DFT results

At the r2SCAN level, PbZn3Se2Te2 [Pm] shows a directionally averaged hole effective mass (harmonic mean) of 0.536 mₑ.
According to PBEsol, CeGeO4 [No. 15] (fixed CeHfO4 cell) has a directionally averaged hole effective mass (harmonic mean) of 2.600 mₑ.
At the LDA+U level, Pb2ScVO6 [No. 38] shows a directionally averaged hole effective mass (harmonic mean) of 0.488 mₑ.
According to r2SCAN+rVV10, Pb3TiZr2O9 [Cmmm] (remark: doubtful) has a directionally averaged hole effective mass (harmonic mean) of 0.510 mₑ.